Simulation summary

Formula  Symmetry  Theory  Remark  Energy of mixing from KNaH2S2 and KNaH2Se2 in the Pm structure [meV/atom]
K2Na2H4SeS3  Cm  PBEsol  doubtful: it includes the strain energy of another functional's geometry  -0.584